Relaxed structures from a DFT study of interstitial Mo inside the layer in free-standing monolayer MoSi2N4

They can include metastable forms and reference structures, such as a clean host or a free molecule. Learned potentials proposed many of the starting structures, and made any amorphous part.

A slab (Mo37N144Si72, charge +2), relaxed in r2SCAN+rVV10:
253
Lattice="17.3378 0 0 -8.6689 15.015 0 0 0 23" pbc="T T F"
N 0 3.408 7.93
N -5.718 13.311 7.93
N 5.718 13.311 7.93
N 1.448 0.836 7.993
N 4.335 0.831 8.035
N 7.225 0.834 8.033
N 10.113 0.834 8.033
N 13.002 0.831 8.036
N 15.89 0.836 7.993
N 2.887 3.339 8.035
N 5.778 3.336 8.032
N 8.669 3.337 8.03
N 11.559 3.336 8.032
N 14.45 3.339 8.036
N 4.334 5.84 8.033
N 7.224 5.839 8.03
N 10.113 5.839 8.03
N 13.003 5.84 8.033
N -1.449 5.86 8.025
N 1.448 5.86 8.025
N -2.888 8.343 8.029
N 0 8.348 8.025
N 2.887 8.343 8.029
N 5.778 8.341 8.033
N 8.669 8.342 8.032
N 11.559 8.341 8.033
N -4.318 10.831 8.025
N -1.439 10.841 8.025
N 1.439 10.841 8.025
N 4.318 10.831 8.025
N 7.221 10.845 8.035
N 10.117 10.845 8.035
N -2.87 13.339 8.025
N 0 13.344 8.029
N 2.869 13.339 8.025
N 8.669 13.343 7.993
Si 0 1.748 8.358
Si -7.156 14.141 8.358
Si 7.155 14.141 8.358
Si 2.903 1.676 8.523
Si 5.785 1.671 8.518
Si 8.668 1.671 8.517
Si 11.552 1.671 8.518
Si 14.434 1.676 8.523
Si -1.452 4.202 8.499
Si 1.451 4.202 8.499
Si 4.339 4.175 8.518
Si 7.225 4.172 8.515
Si 10.112 4.172 8.515
Si 12.998 4.175 8.518
Si -2.895 6.682 8.517
Si 0 6.688 8.511
Si 2.894 6.682 8.517
Si 5.781 6.672 8.517
Si 8.669 6.671 8.515
Si 11.556 6.672 8.517
Si -4.33 9.168 8.517
Si -1.444 9.177 8.513
Si 1.443 9.177 8.513
Si 4.329 9.167 8.517
Si 7.223 9.169 8.518
Si 10.115 9.169 8.518
Si -5.756 11.657 8.499
Si -2.877 11.671 8.511
Si 0 11.676 8.513
Si 2.876 11.671 8.511
Si 5.756 11.657 8.499
Si 8.669 11.663 8.523
Si -4.305 14.171 8.499
Si -1.436 14.181 8.517
Si 1.435 14.181 8.517
Si 4.304 14.171 8.499
N 0 1.924 10.132
N -7.003 14.053 10.133
N 7.003 14.053 10.132
N -1.451 4.21 10.248
N 1.451 4.21 10.248
N -5.749 11.653 10.248
N 5.748 11.653 10.247
N -4.298 14.166 10.248
N 4.297 14.166 10.248
N 2.878 1.662 10.263
N 5.779 1.669 10.257
N 8.669 1.671 10.256
N 11.559 1.67 10.257
N 14.459 1.662 10.263
N 4.335 4.17 10.257
N 7.224 4.171 10.255
N 10.113 4.171 10.255
N 13.002 4.17 10.257
N -2.894 6.68 10.256
N 0 6.69 10.251
N 2.893 6.681 10.256
N 5.782 6.672 10.256
N 8.669 6.673 10.255
N 11.556 6.672 10.256
N -4.331 9.169 10.256
N -1.444 9.177 10.253
N 1.443 9.177 10.253
N 4.33 9.169 10.256
N 7.225 9.175 10.257
N 10.112 9.175 10.257
N -2.876 11.67 10.251
N 0 11.676 10.253
N 2.875 11.67 10.251
N 8.669 11.691 10.263
N -1.437 14.181 10.256
N 1.436 14.181 10.256
Mo 0 0 10.466
Mo 8.669 0.002 11.5
Mo 4.332 2.501 11.5
Mo 7.225 2.505 11.5
Mo 10.112 2.505 11.5
Mo 13.005 2.501 11.5
Mo -1.444 2.569 11.5
Mo 1.444 2.568 11.5
Mo -2.897 5.021 11.5
Mo 0 5.039 11.5
Mo 2.896 5.021 11.5
Mo 5.781 5.005 11.5
Mo 8.669 5.005 11.5
Mo 11.556 5.005 11.5
Mo -1.446 7.516 11.5
Mo 1.445 7.516 11.5
Mo 4.336 7.506 11.5
Mo 7.225 7.505 11.5
Mo 10.112 7.505 11.5
Mo 13.001 7.506 11.5
Mo -5.769 9.996 11.5
Mo -2.883 10.005 11.5
Mo 0 10.01 11.5
Mo 2.882 10.005 11.5
Mo 5.768 9.996 11.5
Mo 8.669 10.012 11.5
Mo -7.167 12.48 11.5
Mo -4.305 12.496 11.5
Mo -1.438 12.509 11.5
Mo 1.437 12.509 11.5
Mo 4.305 12.496 11.5
Mo 7.166 12.481 11.5
Mo -5.723 14.981 11.5
Mo -2.872 15.013 11.5
Mo 2.872 15.013 11.5
Mo 5.722 14.981 11.5
Mo 0 0 12.535
N 2.879 1.662 12.737
N 5.779 1.669 12.742
N 8.668 1.672 12.744
N 11.558 1.67 12.742
N 14.459 1.662 12.737
N 4.335 4.17 12.742
N 7.224 4.171 12.745
N 10.113 4.171 12.745
N 13.002 4.17 12.742
N -2.894 6.681 12.744
N 0 6.69 12.749
N 2.893 6.68 12.744
N 5.782 6.672 12.744
N 8.669 6.673 12.745
N 11.555 6.672 12.744
N -4.331 9.169 12.744
N -1.443 9.177 12.747
N 1.443 9.177 12.747
N 4.33 9.169 12.744
N 7.225 9.176 12.742
N 10.112 9.176 12.742
N -2.876 11.67 12.749
N 0 11.676 12.747
N 2.875 11.67 12.748
N 8.669 11.691 12.737
N -1.437 14.181 12.744
N 1.436 14.181 12.744
N -1.451 4.21 12.752
N 1.451 4.21 12.753
N -5.748 11.653 12.752
N 5.748 11.653 12.752
N -4.297 14.166 12.753
N 4.297 14.167 12.752
N -0.001 1.924 12.868
N -7.003 14.053 12.868
N 7.003 14.053 12.868
Si 2.903 1.676 14.477
Si 5.785 1.671 14.481
Si 8.668 1.671 14.483
Si 11.552 1.671 14.481
Si 14.434 1.676 14.477
Si -1.452 4.202 14.501
Si 1.451 4.202 14.501
Si 4.339 4.175 14.481
Si 7.225 4.172 14.484
Si 10.112 4.172 14.484
Si 12.998 4.175 14.481
Si -2.895 6.682 14.483
Si 0 6.689 14.489
Si 2.894 6.682 14.483
Si 5.781 6.672 14.483
Si 8.669 6.671 14.484
Si 11.556 6.672 14.483
Si -4.33 9.168 14.483
Si -1.443 9.177 14.487
Si 1.443 9.177 14.487
Si 4.329 9.168 14.483
Si 7.223 9.169 14.481
Si 10.115 9.169 14.481
Si -5.756 11.657 14.501
Si -2.877 11.671 14.489
Si 0 11.676 14.487
Si 2.876 11.671 14.489
Si 5.756 11.657 14.5
Si 8.669 11.663 14.477
Si -4.304 14.171 14.501
Si -1.435 14.181 14.483
Si 1.435 14.181 14.483
Si 4.304 14.172 14.501
Si 0 1.748 14.643
Si -7.156 14.141 14.643
Si 7.155 14.141 14.643
N 1.447 0.836 15.007
N 4.335 0.831 14.965
N 7.225 0.834 14.966
N 10.112 0.834 14.966
N 13.002 0.831 14.964
N 15.89 0.836 15.008
N 2.887 3.339 14.965
N 5.778 3.336 14.968
N 8.669 3.337 14.969
N 11.559 3.336 14.967
N 14.45 3.339 14.965
N 4.334 5.84 14.966
N 7.224 5.839 14.969
N 10.113 5.839 14.969
N 13.003 5.84 14.966
N -1.449 5.86 14.975
N 1.448 5.86 14.975
N -2.888 8.343 14.971
N 0 8.348 14.975
N 2.887 8.343 14.97
N 5.778 8.341 14.966
N 8.669 8.342 14.967
N 11.559 8.341 14.966
N -4.318 10.83 14.975
N -1.439 10.841 14.975
N 1.439 10.841 14.975
N 4.318 10.831 14.974
N 7.221 10.845 14.964
N 10.117 10.845 14.964
N -2.87 13.339 14.975
N 0 13.344 14.97
N 2.869 13.339 14.974
N 8.669 13.344 15.007
N 0 3.408 15.07
N -5.718 13.311 15.07
N 5.717 13.311 15.07

A slab (Mo37N144Si72), relaxed in r2SCAN+rVV10:
253
Lattice="17.3378 0 0 -8.6689 15.015 0 0 0 23" pbc="T T F"
N 1.457 0.842 7.95
N 0 3.412 7.898
N -5.715 13.309 7.897
N 5.715 13.309 7.898
N 8.669 13.331 7.948
N 4.338 0.83 8.024
N 7.225 0.834 8.027
N 10.112 0.834 8.027
N 12.999 0.83 8.025
N 15.881 0.841 7.952
N 2.888 3.342 8.025
N 5.778 3.336 8.028
N 8.669 3.337 8.025
N 11.559 3.336 8.028
N 14.449 3.342 8.025
N 4.334 5.841 8.027
N 7.224 5.839 8.025
N 10.113 5.839 8.025
N 13.003 5.841 8.027
N -1.448 5.861 8.017
N 1.448 5.861 8.018
N -2.888 8.343 8.023
N 0 8.348 8.018
N 2.888 8.343 8.023
N 5.778 8.341 8.027
N 8.669 8.343 8.028
N 11.56 8.341 8.027
N -4.318 10.83 8.017
N -1.439 10.841 8.018
N 1.439 10.841 8.018
N 4.317 10.83 8.017
N 7.219 10.842 8.025
N 10.119 10.842 8.024
N -2.869 13.339 8.017
N 0 13.345 8.023
N 2.869 13.339 8.017
Si 0 1.741 8.358
Si -7.162 14.144 8.358
Si 7.161 14.144 8.358
Si 2.898 1.673 8.52
Si 5.782 1.667 8.525
Si 8.669 1.669 8.522
Si 11.556 1.667 8.525
Si 14.44 1.673 8.52
Si -1.445 4.195 8.501
Si 1.444 4.195 8.501
Si 4.335 4.173 8.525
Si 7.224 4.171 8.522
Si 10.113 4.171 8.522
Si 13.003 4.173 8.525
Si -2.892 6.68 8.522
Si 0 6.686 8.517
Si 2.892 6.68 8.522
Si 5.78 6.673 8.523
Si 8.669 6.673 8.522
Si 11.557 6.673 8.522
Si -4.33 9.17 8.522
Si -1.444 9.177 8.518
Si 1.443 9.177 8.518
Si 4.329 9.17 8.522
Si 7.222 9.174 8.525
Si 10.116 9.174 8.525
Si -5.758 11.667 8.5
Si -2.879 11.672 8.517
Si 0 11.677 8.518
Si 2.878 11.672 8.517
Si 5.758 11.667 8.501
Si 8.669 11.669 8.519
Si -4.314 14.168 8.5
Si -1.438 14.179 8.522
Si 1.438 14.179 8.522
Si 4.314 14.168 8.501
N 0 1.912 10.096
N -7.015 14.059 10.095
N 7.014 14.059 10.095
N -1.447 4.204 10.243
N 1.446 4.204 10.243
N -5.752 11.661 10.242
N 5.752 11.66 10.242
N -4.306 14.166 10.242
N 4.305 14.166 10.242
N 2.888 1.668 10.256
N 5.78 1.666 10.258
N 8.669 1.67 10.256
N 11.557 1.666 10.258
N 14.449 1.668 10.256
N 4.333 4.173 10.259
N 7.224 4.171 10.256
N 10.113 4.171 10.256
N 13.004 4.173 10.258
N -2.892 6.681 10.256
N 0 6.688 10.252
N 2.891 6.681 10.256
N 5.781 6.672 10.256
N 8.669 6.673 10.256
N 11.557 6.672 10.256
N -4.329 9.171 10.255
N -1.443 9.177 10.252
N 1.442 9.177 10.252
N 4.329 9.17 10.256
N 7.222 9.176 10.258
N 10.116 9.176 10.258
N -2.877 11.671 10.252
N 0 11.676 10.252
N 2.877 11.671 10.252
N 8.669 11.679 10.256
N -1.438 14.179 10.256
N 1.437 14.179 10.256
Mo -0.001 0.001 10.475
Mo 8.669 0 11.5
Mo 4.333 2.502 11.5
Mo 7.224 2.503 11.5
Mo 10.113 2.503 11.5
Mo 13.005 2.502 11.5
Mo -1.456 2.551 11.5
Mo 1.455 2.551 11.5
Mo -2.889 5.019 11.5
Mo 0 5.03 11.5
Mo 2.888 5.019 11.5
Mo 5.779 5.005 11.5
Mo 8.669 5.005 11.5
Mo 11.558 5.005 11.5
Mo -4.335 7.507 11.5
Mo -1.445 7.515 11.5
Mo 1.445 7.515 11.5
Mo 4.334 7.507 11.5
Mo 7.224 7.507 11.5
Mo 10.113 7.507 11.5
Mo -5.767 10.004 11.5
Mo -2.883 10.006 11.5
Mo 0 10.01 11.5
Mo 2.883 10.006 11.5
Mo 5.767 10.004 11.5
Mo 8.669 10.011 11.5
Mo -7.189 12.479 11.5
Mo -4.313 12.5 11.5
Mo -1.438 12.509 11.5
Mo 1.438 12.509 11.5
Mo 4.313 12.5 11.5
Mo 7.188 12.479 11.5
Mo -5.733 15 11.5
Mo -2.879 15.007 11.5
Mo 2.878 15.007 11.5
Mo 5.732 15.001 11.499
Mo 0.001 0 12.526
N 2.888 1.668 12.744
N 5.78 1.666 12.741
N 8.669 1.67 12.743
N 11.557 1.666 12.741
N 14.449 1.668 12.743
N 4.333 4.173 12.741
N 7.224 4.171 12.744
N 10.113 4.171 12.744
N 13.004 4.173 12.741
N -2.892 6.681 12.744
N 0 6.688 12.748
N 2.891 6.681 12.744
N 5.781 6.672 12.743
N 8.669 6.673 12.744
N 11.557 6.672 12.743
N -4.329 9.171 12.744
N -1.443 9.177 12.747
N 1.442 9.177 12.747
N 4.329 9.171 12.744
N 7.222 9.176 12.741
N 10.116 9.176 12.741
N -2.877 11.671 12.748
N 0 11.676 12.747
N 2.877 11.671 12.748
N 8.669 11.679 12.743
N -1.438 14.179 12.744
N 1.437 14.179 12.744
N -1.447 4.204 12.757
N 1.446 4.204 12.758
N -5.752 11.661 12.757
N 5.752 11.661 12.757
N -4.306 14.166 12.757
N 4.305 14.166 12.757
N -0.001 1.912 12.905
N -7.014 14.059 12.905
N 7.014 14.06 12.904
Si 2.897 1.673 14.48
Si 5.781 1.668 14.474
Si 8.669 1.67 14.477
Si 11.556 1.668 14.474
Si 14.44 1.673 14.48
Si -1.445 4.195 14.499
Si 1.444 4.195 14.499
Si 4.335 4.174 14.474
Si 7.224 4.171 14.478
Si 10.113 4.171 14.478
Si 13.003 4.174 14.474
Si -2.892 6.68 14.478
Si 0 6.686 14.483
Si 2.892 6.68 14.478
Si 5.78 6.673 14.477
Si 8.669 6.673 14.478
Si 11.557 6.673 14.477
Si -4.33 9.17 14.478
Si -1.444 9.177 14.482
Si 1.443 9.177 14.482
Si 4.329 9.17 14.478
Si 7.222 9.174 14.474
Si 10.116 9.174 14.474
Si -5.758 11.667 14.499
Si -2.879 11.672 14.483
Si 0 11.677 14.482
Si 2.878 11.672 14.483
Si 5.758 11.667 14.499
Si 8.669 11.669 14.48
Si -4.314 14.168 14.499
Si -1.438 14.179 14.478
Si 1.437 14.18 14.478
Si 4.313 14.169 14.499
Si 0 1.742 14.642
Si -7.161 14.144 14.642
Si 7.161 14.145 14.641
N 1.457 0.842 15.049
N 4.338 0.83 14.975
N 7.225 0.834 14.972
N 10.112 0.834 14.972
N 12.999 0.831 14.975
N 2.888 3.342 14.975
N 5.778 3.336 14.971
N 8.669 3.337 14.974
N 11.559 3.336 14.971
N 14.449 3.342 14.975
N 4.334 5.841 14.972
N 7.224 5.839 14.974
N 10.113 5.839 14.974
N 13.003 5.841 14.972
N -1.449 5.861 14.983
N 1.448 5.861 14.983
N -2.888 8.343 14.977
N 0 8.349 14.981
N 2.887 8.343 14.977
N 5.778 8.341 14.972
N 8.669 8.343 14.971
N 11.559 8.341 14.972
N -4.317 10.83 14.982
N -1.439 10.841 14.981
N 1.439 10.841 14.981
N 4.317 10.83 14.982
N 7.219 10.843 14.975
N 10.119 10.843 14.975
N -2.869 13.339 14.982
N 0 13.345 14.977
N 2.869 13.339 14.982
N 8.669 13.332 15.049
N 15.88 0.842 15.05
N 0 3.412 15.103
N -5.715 13.309 15.102
N 5.714 13.309 15.102

A slab (Mo37N144Si72, charge +1, net moment 1 μB), relaxed in r2SCAN+rVV10:
253
Lattice="17.3378 0 0 -8.6689 15.015 0 0 0 23" pbc="T T F"
N 0 3.409 7.914
N -5.717 13.31 7.914
N 5.716 13.31 7.914
N 1.452 0.839 7.971
N 4.336 0.831 8.03
N 7.225 0.834 8.03
N 10.112 0.834 8.03
N 13.001 0.831 8.03
N 15.885 0.839 7.972
N 2.887 3.34 8.03
N 5.778 3.336 8.03
N 8.669 3.337 8.028
N 11.559 3.336 8.03
N 14.45 3.341 8.03
N 4.334 5.84 8.03
N 7.224 5.839 8.028
N 10.113 5.839 8.028
N 13.003 5.84 8.03
N -1.449 5.86 8.022
N 1.448 5.86 8.022
N -2.888 8.343 8.026
N 0 8.348 8.022
N 2.887 8.343 8.026
N 5.778 8.341 8.03
N 8.669 8.343 8.03
N 11.559 8.341 8.03
N -4.318 10.831 8.021
N -1.439 10.841 8.022
N 1.439 10.841 8.022
N 4.318 10.831 8.021
N 7.219 10.844 8.03
N 10.118 10.844 8.03
N -2.87 13.339 8.021
N 0 13.345 8.026
N 2.869 13.339 8.021
N 8.669 13.337 7.97
Si 0 1.744 8.359
Si -7.159 14.143 8.359
Si 7.158 14.143 8.359
Si 2.9 1.675 8.521
Si 5.783 1.669 8.522
Si 8.668 1.67 8.52
Si 11.554 1.669 8.522
Si 14.437 1.675 8.521
Si -1.448 4.198 8.5
Si 1.448 4.198 8.5
Si 4.337 4.174 8.522
Si 7.225 4.171 8.519
Si 10.113 4.171 8.519
Si 13 4.174 8.522
Si -2.893 6.681 8.519
Si 0 6.687 8.514
Si 2.893 6.681 8.519
Si 5.781 6.672 8.52
Si 8.669 6.672 8.519
Si 11.556 6.672 8.52
Si -4.33 9.169 8.519
Si -1.444 9.177 8.516
Si 1.443 9.177 8.516
Si 4.329 9.169 8.519
Si 7.222 9.172 8.522
Si 10.115 9.172 8.522
Si -5.758 11.662 8.5
Si -2.878 11.671 8.514
Si 0 11.677 8.516
Si 2.877 11.671 8.514
Si 5.757 11.662 8.5
Si 8.669 11.666 8.521
Si -4.31 14.17 8.5
Si -1.437 14.18 8.519
Si 1.436 14.18 8.519
Si 4.309 14.17 8.5
N 0 1.918 10.114
N -7.009 14.056 10.114
N 7.008 14.056 10.114
N -1.449 4.207 10.245
N 1.448 4.207 10.245
N -5.75 11.657 10.245
N 5.75 11.657 10.245
N -4.302 14.166 10.245
N 4.301 14.166 10.245
N 2.884 1.665 10.26
N 5.779 1.668 10.258
N 8.669 1.671 10.256
N 11.558 1.668 10.258
N 14.453 1.665 10.259
N 4.334 4.171 10.258
N 7.224 4.171 10.256
N 10.113 4.171 10.255
N 13.003 4.171 10.258
N -2.893 6.681 10.256
N 0 6.689 10.252
N 2.892 6.681 10.256
N 5.781 6.672 10.256
N 8.669 6.673 10.256
N 11.556 6.672 10.256
N -4.33 9.17 10.256
N -1.443 9.177 10.253
N 1.443 9.177 10.253
N 4.329 9.17 10.256
N 7.223 9.176 10.258
N 10.114 9.176 10.258
N -2.877 11.671 10.252
N 0 11.676 10.253
N 2.876 11.671 10.252
N 8.669 11.684 10.259
N -1.437 14.18 10.256
N 1.437 14.18 10.256
Mo 0 0.001 10.472
Mo 8.669 0.001 11.5
Mo 4.333 2.502 11.5
Mo 7.224 2.504 11.5
Mo 10.113 2.504 11.5
Mo 13.004 2.502 11.5
Mo -1.45 2.56 11.5
Mo 1.449 2.56 11.5
Mo -2.893 5.02 11.5
Mo 0 5.034 11.5
Mo 2.892 5.02 11.5
Mo 5.78 5.005 11.5
Mo 8.669 5.005 11.5
Mo 11.557 5.005 11.5
Mo -1.446 7.516 11.5
Mo 1.445 7.516 11.5
Mo 4.335 7.507 11.5
Mo 7.225 7.506 11.5
Mo 10.112 7.506 11.5
Mo 13.002 7.507 11.5
Mo -5.768 10 11.5
Mo -2.883 10.006 11.5
Mo 0 10.01 11.5
Mo 2.883 10.006 11.5
Mo 5.767 10 11.5
Mo 8.669 10.011 11.5
Mo -7.178 12.48 11.5
Mo -4.31 12.498 11.5
Mo -1.438 12.509 11.5
Mo 1.437 12.509 11.5
Mo 4.309 12.498 11.5
Mo 7.177 12.48 11.5
Mo -5.728 14.991 11.5
Mo -2.876 15.01 11.5
Mo 2.875 15.01 11.5
Mo 5.727 14.991 11.5
Mo 0 0 12.529
N 2.884 1.665 12.74
N 5.779 1.668 12.742
N 8.668 1.671 12.744
N 11.558 1.668 12.742
N 14.453 1.665 12.74
N 4.334 4.171 12.742
N 7.224 4.171 12.744
N 10.113 4.171 12.744
N 13.003 4.171 12.742
N -2.893 6.681 12.744
N 0 6.689 12.748
N 2.892 6.681 12.744
N 5.781 6.672 12.744
N 8.669 6.673 12.744
N 11.556 6.672 12.744
N -4.33 9.17 12.744
N -1.443 9.177 12.747
N 1.443 9.177 12.747
N 4.329 9.17 12.744
N 7.223 9.176 12.742
N 10.114 9.176 12.742
N -2.877 11.671 12.748
N 0 11.676 12.747
N 2.876 11.671 12.748
N 8.669 11.684 12.74
N -1.437 14.18 12.744
N 1.437 14.18 12.744
N -1.449 4.207 12.755
N 1.449 4.207 12.755
N -5.75 11.657 12.755
N 5.75 11.657 12.755
N -4.302 14.166 12.755
N 4.301 14.166 12.755
N -0.001 1.918 12.886
N -7.008 14.056 12.886
N 7.008 14.057 12.886
Si 2.9 1.675 14.479
Si 5.783 1.669 14.478
Si 8.668 1.67 14.48
Si 11.554 1.669 14.478
Si 14.437 1.675 14.479
Si -1.448 4.198 14.5
Si 1.448 4.198 14.5
Si 4.337 4.174 14.478
Si 7.225 4.171 14.481
Si 10.113 4.171 14.481
Si 13 4.174 14.478
Si -2.893 6.681 14.481
Si 0 6.687 14.486
Si 2.893 6.681 14.481
Si 5.781 6.672 14.48
Si 8.669 6.672 14.481
Si 11.557 6.672 14.48
Si -4.33 9.169 14.481
Si -1.444 9.177 14.484
Si 1.443 9.177 14.484
Si 4.329 9.169 14.48
Si 7.222 9.172 14.478
Si 10.115 9.172 14.478
Si -5.757 11.662 14.5
Si -2.878 11.671 14.486
Si 0 11.677 14.484
Si 2.877 11.671 14.486
Si 5.757 11.662 14.5
Si 8.669 11.666 14.479
Si -4.309 14.17 14.5
Si -1.437 14.18 14.48
Si 1.436 14.18 14.48
Si 4.309 14.17 14.5
Si 0 1.744 14.641
Si -7.158 14.143 14.642
Si 7.158 14.143 14.641
N 1.452 0.839 15.028
N 4.337 0.831 14.97
N 7.225 0.834 14.97
N 10.112 0.834 14.97
N 13.001 0.831 14.97
N 15.885 0.839 15.029
N 2.887 3.341 14.97
N 5.778 3.336 14.97
N 8.669 3.337 14.972
N 11.559 3.336 14.97
N 14.45 3.341 14.97
N 4.334 5.84 14.97
N 7.224 5.839 14.972
N 10.113 5.839 14.972
N 13.003 5.84 14.97
N -1.449 5.86 14.979
N 1.448 5.86 14.979
N -2.888 8.343 14.974
N 0 8.348 14.978
N 2.888 8.343 14.974
N 5.778 8.341 14.97
N 8.669 8.343 14.97
N 11.559 8.341 14.97
N -4.318 10.831 14.979
N -1.439 10.841 14.978
N 1.439 10.841 14.978
N 4.318 10.831 14.978
N 7.219 10.844 14.969
N 10.118 10.844 14.97
N -2.87 13.339 14.979
N 0 13.345 14.974
N 2.869 13.339 14.978
N 8.669 13.338 15.028
N 0 3.41 15.086
N -5.716 13.31 15.086
N 5.716 13.31 15.086
